First-principles data

| Compound | System | Theory | Remark | Initial-state adsorption energy E_ad (negative for binding) [eV] | ΣE(isolated products) − ΣE(isolated reactants) [eV] | Relative energy of the adsorbed product state (separated reactants = 0) [eV] | Energy required to desorb the volatile reaction product [eV] |
|---|---|---|---|---|---|---|---|
| α-cristobalite SiO2(101) with 4.9 single silanols per nm² | etch step (*O)3Si(CH3) + OH(g) → (*O)3Si(CH2•) + H2O(g) (OH• taking H), 1.63 nm² cell | HSE06-D3(BJ)//r²SCAN+rVV10 | not checked against measurements | -0.49 | -0.65 | -1.28 | 0.62 |